Simulation summary

DFT-HSE06 run on zinc-blende gallium phosphide (F-43m), Ga-site Sb, net spin 0 μB at charge +2 and 1 μB at charge +1 finished: mass-weighted displacement ΔQ between the charge states (+2/+1) = 1.79 amu^½ Å, largest displacement of an atom between the charge states (+2/+1) = 0.12 Å
DFT-HSE06 run on diamond cubic silicon, Te–C complex (Te_Si–C_Si), net spin 1 μB at charge +1 and 0 μB at charge 0 finished: mass-weighted displacement ΔQ between the charge states (+1/0) = 0.90 amu^½ Å, largest displacement of an atom between the charge states (+1/0) = 0.08 Å
HISS run on monoclinic zirconia, O-site Se, on the O site with 3 Zr neighbours at a mean 2.09 Å, net spin 1 μB at charge +3 and 0 μB at charge +2 (remark: it has rearranged away from the named sites; one charge is never the lowest (negative U)) finished: mass-weighted displacement ΔQ between the charge states (+3/+2) = 2.54 amu^½ Å, largest displacement of an atom between the charge states (+3/+2) = 0.26 Å
DD-r²SCAN run on monoclinic hafnium oxide (P21/c), Ta–Sn complex (Ta_Hf–Sn_Hf), net spin 1 μB at charge 0 and 0 μB at charge -1 (remark: one charge is never the lowest (negative U)) finished: mass-weighted displacement ΔQ between the charge states (0/-1) = 2.00 amu^½ Å, largest displacement of an atom between the charge states (0/-1) = 0.18 Å
HISS run on 4H-silicon carbide, vacancy–P complex (Vac_Si–P_Si), on the hexagonal site of Si and the quasi-cubic site of Si, net spin 2 μB at charge +1 and 3 μB at charge 0, in a metastable form at charge +1 (remark: the same atoms are lower as another defect; may be a broken-symmetry spin state; the spin is unsure) finished: mass-weighted displacement ΔQ between the charge states (+1/0) = 0.88 amu^½ Å, largest displacement of an atom between the charge states (+1/0) = 0.13 Å
DFT-r2SCAN run on alpha-Al2O3 (R-3c), C on Al's site next to a vacancy of O, net spin 1 μB at charge 0 and 2 μB at charge -1 (remark: it has rearranged away from the named sites; one charge is never the lowest (negative U); the same atoms are lower as another defect) finished: mass-weighted displacement ΔQ between the charge states (0/-1) = 3.54 amu^½ Å, largest displacement of an atom between the charge states (0/-1) = 0.69 Å
HISS run on zinc-blende gallium arsenide, vacancy–Zn complex (Vac_As–Zn_Ga), net spin 1 μB at charge +1 and 0 μB at charge 0, in a metastable form at charge 0 (remark: one charge is never the lowest (negative U)) finished: mass-weighted displacement ΔQ between the charge states (+1/0) = 9.44 amu^½ Å, largest displacement of an atom between the charge states (+1/0) = 0.86 Å
HISS run on wurtzite gallium nitride, vacancy–Be complex (Vac_Ga–Be_Ga), net spin 2 μB at charge 0 and 3 μB at charge -1 (remark: the same atoms are lower as another defect; may be a broken-symmetry spin state; the spin is unsure) finished: mass-weighted displacement ΔQ between the charge states (0/-1) = 1.96 amu^½ Å, largest displacement of an atom between the charge states (0/-1) = 0.17 Å
HISS run on HfZrO4 (HZO) (Pc), vacancy–Ga complex (Vac_O–Ga_Hf), on the O site with 2 Hf + 1 Zr neighbours at a mean 2.11 Å, net spin 1 μB at charge 0 and 0 μB at charge -1 (remark: one charge is never the lowest (negative U)) finished: mass-weighted displacement ΔQ between the charge states (0/-1) = 7.11 amu^½ Å, largest displacement of an atom between the charge states (0/-1) = 0.80 Å
DD-r²SCAN run on bixbyite indium oxide, vacancy–Sn complex (Vac_O–Sn_In), on the In site with 6 O neighbours at a mean 2.19 Å, net spin 1 μB at charge +2 and 0 μB at charge +1 (remark: one charge is never the lowest (negative U); the pair isn't bound at some charges) finished: mass-weighted displacement ΔQ between the charge states (+2/+1) = 3.22 amu^½ Å, largest displacement of an atom between the charge states (+2/+1) = 0.22 Å
DD-r²SCAN run on C (Fd-3m), interstitial C, net spin 1 μB at charge -1 and 0 μB at charge -2, in a metastable form at charge -2 (remark: one charge would lose its carrier to a band) finished: mass-weighted displacement ΔQ between the charge states (-1/-2) = 0.22 amu^½ Å, largest displacement of an atom between the charge states (-1/-2) = 0.02 Å
DFT-HSE06 run on arsenic vacancy near the Al2O3/In0.5Ga0.5As(110) interface, 9.1 Å into the In0.5Ga0.5As from interface 2, the lower (110) face of In0.5Ga0.5As against Al2O3, at a site bonded to 2 Ga + 2 In (remark: one site in one model; one charge is only metastable; this method missed its lab check; includes rebonding) finished: mass-weighted displacement ΔQ between the charge states (+1/-1) = 20.9 amu^½ Å
DFT-r2SCAN run on fluorite calcium fluoride, native F interstitial, net spin 0 μB at charge +1 and 1 μB at charge 0 (remark: the spin is unsure; may be a broken-symmetry spin state; one charge would lose its carrier to a band) finished: mass-weighted displacement ΔQ between the charge states (+1/0) = 9.42 amu^½ Å, largest displacement of an atom between the charge states (+1/0) = 1.73 Å
DD-r²SCAN run on β-Ga2O3 (C2/m), P on O's site, on the O site with 3 Ga neighbours at a mean 1.91 Å, net spin 0 μB at charge +1 and 1 μB at charge 0, in a metastable form at charge +1 (remark: one charge is never the lowest (negative U)) finished: mass-weighted displacement ΔQ between the charge states (+1/0) = 6.04 amu^½ Å, largest displacement of an atom between the charge states (+1/0) = 0.94 Å
DFT-HSE06 run on a Si vacancy near the interface of SiO2 on relaxed Si0.75Ge0.25(001), 3.8 Å into the Si0.75Ge0.25 from interface 1, at a site bonded to 1 Ge + 3 Si (remark: one site in one model; one charge is only metastable; includes a wider rearrangement of the stack; the carrier is trapped on other atoms nearby; its rebonding leaves an atom further out short of a bond; the defect moves or rebonds away from this site; this method missed its lab check; includes rebonding) finished: mass-weighted displacement ΔQ between the charge states (0/-2) = 32.0 amu^½ Å
DFT-HSE06 run on regular Si atom (as a self-trapping site) near the interface of amorphous HfO2 on amorphous SiO2, 2.9 Å into the amorphous SiO2 from interface 1, at a site bonded to 4 O (remark: one site in one model; one charge is only metastable; a nearby site is lower; not converged with the cell's size; this method missed its lab check; includes rebonding) finished: mass-weighted displacement ΔQ between the charge states (0/-2) = 12.3 amu^½ Å